{"compound": "Tl₂Mo₄O₁₃ (thallium molybdenum oxide)", "space_group": "R3", "method": "r2SCAN+U", "formation energy ΔEcp relative to the most competing phases [meV per atom]": 26}
{"compound": "β-BeO", "system": "temperature: 300, grain: 20", "method": "Boltzmann equation in r2SCAN", "Tr(κL)/3 at 300 K from DFT (r2SCAN) and the Boltzmann transport equation [W m-1 K-1]": 206.91, "smallest eigenvalue of the κL tensor at 300 K (r2SCAN-BTE) [W m-1 K-1]": 160.13, "lattice thermal conductivity anisotropy ratio κ_max/κ_min at 300 K (BTE, r2SCAN)": 1.88, "mean fractional phonon linewidth at T = 300 K from r²SCAN Boltzmann transport calculations [%]": 0.28, "fraction of the phonon thermal conductivity carried by interband tunneling at 300 K (r2SCAN BTE) [%]": 0.24, "direction-averaged κL (r2SCAN, 300 K, 20 nm grains) [W m-1 K-1]": 37.0, "experimental value": "BeO (P63mc): thermal conductivity = 260 W/(m K) (ceramic, 293 K)"}
{"compound": "BPSe₄", "space_group": "I222", "method": "r2SCAN+rVV10", "formation energy from the elements [eV atom⁻¹]": -0.1}
{"compound": "NaAu", "space_group": "Fm-3m", "method": "r2SCANh", "ion-clamped dielectric constant": 7.57, "frequency of the lowest-lying optic mode at the zone centre [cm^-1]": 149, "frequency of the highest optical mode at the Γ point (LO–TO splitting included) [cm^-1]": 175}
{"compound": "FeNbO₄ (iron niobium oxide)", "space_group": "P2₁2₁2", "method": "r2SCAN+U", "remark": "without LO-TO splitting", "highest-frequency Γ mode without LO–TO splitting [cm^-1]": 821, "experimental value": "FeNbO4 (monoclinic, P2/c): highest zone-centre phonon = 818 cm⁻¹ (Ag, highest Raman-active mode, Raman spectroscopy)"}
{"compound": "BaBeGe (barium beryllium germanide)", "space_group": "P6₃/mmc", "method": "PBEsol", "formation energy from the elements [eV atom⁻¹]": -0.3}
{"compound": "K3InP2", "space_group": "Ibam", "method": "HSE06", "calculated band gap Eg [eV]": 1.5}
{"compound": "CuMgCdInTe₄", "space_group": "I4̄", "method": "HSE06", "calculated band gap Eg [eV]": 1.6}
{"compound": "BaNb₂Si₄O₁₄", "space_group": "Cmm2", "method": "HSE06", "calculated direct band gap [eV]": 5.23}
{"compound": "ZrNbN₂ (zirconium niobium nitride)", "space_group": "P6₃/mmc", "system": "(101̄1) surface", "method": "r²SCAN", "surface energy [J/m^2]": 1.8}
{"compound": "GeTe", "space_group": "P2₁3", "system": "nonmagnetic calculation", "method": "r²SCAN", "formation energy from the elements [eV atom⁻¹]": 0.0, "experimental value": "GeTe (R3m): formation enthalpy = -7.8 kcal/mol (298 K)"}
{"compound": "MgRh2Se4", "space_group": "Fd-3m", "system": "(110) surface", "method": "r2SCAN+rVV10", "surface energy [J/m^2]": 1.1}